{"formula": "YFBr2", "sg": "P63/mmc", "case": "sheet, 3 layers", "xc": "HSE06+D3", "mean distance to the nearest neighbour [Å]": 2.636, "height between the outermost atoms [Å]": 18.31, "mean spacing of the layers [Å]": 7.231}
{"formula": "RhSbSe4", "sg": "C2/m", "case": "atomically thin sheet, 4 layers", "xc": "HSE06+D3", "mean distance to the nearest neighbour [Å]": 2.504, "height between the outermost atoms [Å]": 20.72, "mean spacing of the layers [Å]": 5.913}
{"formula": "TiIr2Ga", "sg": "I4/mmm", "case": "(100) surface, 4.1 Å film", "xc": "DFT (r2SCAN)", "mean distance to the nearest neighbour [Å]": 2.415, "distance between the film's outermost nuclei [Å]": 2.929, "shortest distance between two atoms [Å]": 2.374}
{"formula": "V8AlGe2", "sg": "C2/m", "case": "(100) facet, 10.8 Å film", "xc": "DFT-PBEsol", "mean distance to the nearest neighbour [Å]": 2.438, "distance between the film's outermost nuclei [Å]": 9.941, "shortest distance between two atoms [Å]": 2.277}